(111) slab in vacuum with 3 cation layers cut from bulk rhombohedral HfO2 (space group R3), surfaces labeled by the direction of P in the as-cut film, nothing adsorbed, axes of the 5.1 × 5.1 × 5.1 Å cell / r2SCAN+rVV10 (remark: not checked against measurements; the film left that phase as it relaxed, and what it became depends on the search) / slab energy in excess of the bulk crystal divided by the total area of both surfaces: 1.356 J m-2 / energy above the bulk monoclinic (P21/c) polymorph: 810.4 meV per cation / vacuum level on the side the polarization points toward minus that on the opposite side: 0.00 eV
slab model of the orthorhombic Pca21 Hf0.5Zr0.5O2 (001) surface (free-standing, 8 cation layers), polar axis ∥ c, alternating Hf/Zr planes, relaxed in-plane cell, as-cut areas, clean, +/− faces from as-cut P / r2SCAN on r2SCAN+rVV10 geometries (remark: not checked against measurements; the film left that phase as it relaxed, and what it became depends on the search) / slab energy in excess of the bulk crystal divided by the total area of both surfaces: 1.056 J m-2 / energy above the bulk monoclinic (P21/c) polymorph: 273.2 meV per cation / vacuum level on the side the polarization points toward minus that on the opposite side: 0.01 eV
slab model of the orthorhombic Pca21 ZrO2 (001) surface (free-standing, 6 cation layers), polarization axis c, +3% applied biaxial strain, adsorbate-free, faces identified by their as-cleaved polarity / PBEsol on r2SCAN+rVV10 geometries (remark: not checked against measurements; the film left that phase as it relaxed, and what it became depends on the search) / surface excess energy per unit area, averaged over both sides and referenced to the equally strained crystal: 1.145 J m-2 / energy above the unstrained bulk P21/c phase: 475.7 meV per cation / vacuum level on the side the polarization points toward minus that on the opposite side: -0.01 eV